amorphous InGaZnO4 with 6.9 OH per nm², reaction Mo(CO)6 → Mo(CO)5* + CO, 1.16 nm² cell, gas at 10 Pa by transition-state theory on rev-vdW-DF2//r2SCAN+rVV10 (remark: this method missed its lab check on sticking probabilities; one patch of a glass that a learned potential made; the slab has a lower form) => Arrhenius activation energy of the reaction from the adsorbed state (250 °C) 1.16 eV, log10 of the rate constant of the reaction from the adsorbed state in s⁻¹ (250 °C) 1.7, log10 of the reverse rate constant in s⁻¹ (250 °C) 8.1, log10 of the reaction probability per collision (250 °C) -10.4
clean Ru(0001), reaction Ru(EtCp)2 → C14H17Ru* + H* (by C-H scission; Ru(EtCp)2 = bis(ethylcyclopentadienyl)ruthenium) at a full inhibitor layer of butylphosphonic acid (bound by BuPO3H2 → PC4H10O3* + ½ H2; 5.7 per nm²), less one molecule per cell,, lateral cell area 1.57 nm², under 10 Pa of gas by transition-state theory on rev-vdW-DF2//r2SCAN+rVV10 (remark: not checked against measurements; the reference layer relaxed to a lower form; with estimated vibrations) => Arrhenius activation energy of the reaction from the adsorbed state (250 °C) 1.98 eV, log10 of the rate constant of the reaction from the adsorbed state in s⁻¹ (250 °C) -6.2, log10 of the reaction probability per collision (250 °C) -19.1
amorphous SiO2 film surface with an areal OH density of 4.1/nm², reaction [C2H3O2]* + Mo(cht)(CO)3 → [C2H3O2]Mo(cht)(CO)2* + CO (Mo(cht)(CO)3 = tricarbonyl(cycloheptatriene)molybdenum) at a full inhibitor layer of acetic acid (bound by AcOH + OH* → C2H3O2* + H2O; 3.4 per nm²), less one molecule per cell,, lateral cell area 1.45 nm², under 10 Pa of gas by transition-state theory on ωB97M-V//r2SCAN+rVV10 (remark: not checked against measurements; an unconfirmed saddle; one patch of a glass that a learned potential made; the slab has a lower form; with estimated vibrations) => Arrhenius activation energy of the reaction from the adsorbed state (250 °C) 1.59 eV, log10 of the rate constant of the reaction from the adsorbed state in s⁻¹ (250 °C) -2.2, log10 of the reverse rate constant in s⁻¹ (250 °C) 7.7, log10 of the reaction probability per collision (250 °C) -13.2
bare TiN(100), reaction Ru(PhEt)(Et-chd) → Ru(PhEt)* + Et-chd* (Ru(PhEt)(Et-chd) = (1-ethyl-1,4-cyclohexadiene)(ethylbenzene)ruthenium) at a full inhibitor layer of aniline (bound by aniline → C6H6N* + ½ H2; 4.5 per nm²), 1.78 nm² cell, gas at 10 Pa by transition-state theory on optB88-vdW//r2SCAN+rVV10 (remark: not checked against measurements; a structure isn't fully relaxed; a surface atom is drawn up, over an unknown barrier; from a constrained structure, not a true saddle; its electronic state is in doubt; with estimated vibrations) => Arrhenius activation energy of the reaction from the adsorbed state (250 °C) 6.01 eV, log10 of the rate constant of the reaction from the adsorbed state in s⁻¹ (250 °C) -44.0, log10 of the reaction probability per collision (250 °C) -56.8
amorphous HfO2 film surface with an areal OH density of 6.7/nm², reaction [C4H9S]* + Hf(MeCp)2Me(OMe) → Me* + [C4H9S]Hf(MeCp)2(OMe) (Hf(MeCp)2Me(OMe) = methoxo(methyl)bis(methylcyclopentadienyl)hafnium) at a full inhibitor layer of butanethiol (bound by BuSH + OH* → C4H9S* + H2O; 3.3 per nm²), lateral cell area 1.19 nm², under 10 Pa of gas by transition-state theory on rev-vdW-DF2//r2SCAN+rVV10 (remark: not checked against measurements; one patch of a glass that a learned potential made; with estimated vibrations) => Arrhenius activation energy of the reaction from the adsorbed state (250 °C) 1.74 eV, log10 of the rate constant of the reaction from the adsorbed state in s⁻¹ (250 °C) -6.3, log10 of the reverse rate constant in s⁻¹ (250 °C) 9.0, log10 of the reaction probability per collision (250 °C) -17.3
clean W(110), reaction Hf(OtBu)4 → C16H35HfO4* + H* (by C-H scission; Hf(OtBu)4 = tetrakis(tert-butoxo)hafnium) at a full inhibitor layer of butanal (bound by butanal → C4H7O* + ½ H2; 4.0 per nm²), less one molecule per cell,, lateral cell area 1.48 nm², under 10 Pa of gas by transition-state theory on r2SCAN+rVV10 (remark: not checked against measurements; with estimated vibrations) => Arrhenius activation energy of the reaction from the adsorbed state (250 °C) 0.71 eV, log10 of the prefactor of the reaction from the adsorbed state in s⁻¹ (250 °C) 9.7, log10 of the rate constant of the reaction from the adsorbed state in s⁻¹ (250 °C) 2.9, log10 of the reverse rate constant in s⁻¹ (250 °C) 4.6, log10 of the reaction probability per collision (250 °C) -8.0
amorphous Si3N4 with 4.3 NH2 and 4.3 NH per nm², carrying the product of Ru(dmbd)(CO)3 → Ru(dmbd)(CO)2* + CO, reaction Ru(dmbd)(CO)2* + H2 → Ru(dmbd)(CO)2(H2) (which leaves the surface), 1.16 nm² cell, gas at 10 Pa by transition-state theory on r2SCAN+rVV10 (remark: not checked against measurements; its edge-sharing tetrahedra may be unusually reactive; one patch of a glass that a learned potential made; the slab has a lower form) => Arrhenius activation energy of the reaction from the adsorbed state (250 °C) 1.04 eV, log10 of the prefactor of the reaction from the adsorbed state in s⁻¹ (250 °C) 13.1, log10 of the rate constant of the reaction from the adsorbed state in s⁻¹ (250 °C) 3.1, log10 of the reverse rate constant in s⁻¹ (250 °C) 8.1, Arrhenius activation energy of desorption of the gaseous product (250 °C) 0.54 eV, log10 of the prefactor of desorption of the gaseous product in s⁻¹ (250 °C) 17.6
Cl-terminated Si(100)-(2×1), one Cl per surface dimer atom, reaction Cl* + GeH4 → H* + GeH3Cl, lateral cell area 1.18 nm², under 10 Pa of gas by transition-state theory on optB88-vdW//r2SCAN+rVV10 (remark: r2SCAN+rVV10 missed its lab check on sticking probabilities) => Arrhenius activation energy of the reaction from the adsorbed state (250 °C) 1.52 eV, log10 of the rate constant of the reaction from the adsorbed state in s⁻¹ (250 °C) -3.7, log10 of the reverse rate constant in s⁻¹ (250 °C) 2.1, log10 of the reaction probability per collision (250 °C) -16.1
clean Cu(111), reaction RuO4 → RuO3* + O* at a full inhibitor layer of (dimethylamino)dimethyl(octyl)silane (bound by SiMe2(nOct)(NMe2) → SiC12H28N* + ½ H2; 1.3 per nm²), less one molecule per cell,, lateral cell area 1.48 nm², under 10 Pa of gas by transition-state theory on optB88-vdW//r2SCAN+rVV10 (remark: not checked against measurements; with estimated vibrations) => Arrhenius activation energy of the reaction from the adsorbed state (250 °C) 0.84 eV, log10 of the rate constant of the reaction from the adsorbed state in s⁻¹ (250 °C) 5.1, log10 of the reverse rate constant in s⁻¹ (250 °C) 8.9, log10 of the forward rate per site in s⁻¹, ignoring the reverse reaction (250 °C) 4.2
amorphous Al2O3 film surface with an areal OH density of 7.2/nm², reaction [C4H9O3P]H* + MoCl5 → [C4H9O3P]MoCl4* + HCl at a full inhibitor layer of butylphosphonic acid (bound by BuPO3H2 + OH* → PC4H10O3* + H2O; 5.4 per nm²), lateral cell area 1.11 nm², under 10 Pa of gas by transition-state theory on HSE06-D3(BJ)//r2SCAN+rVV10 (remark: not checked against measurements; from a constrained structure, not a true saddle; one patch of a glass that a learned potential made; the reference layer relaxed to a lower form; the slab has a lower form; the true top may be higher; with estimated vibrations) => Arrhenius activation energy of the reaction from the adsorbed state (400 °C) 1.78 eV, log10 of the rate constant of the reaction from the adsorbed state in s⁻¹ (400 °C) -3.0, log10 of the reaction probability per collision (400 °C) -16.0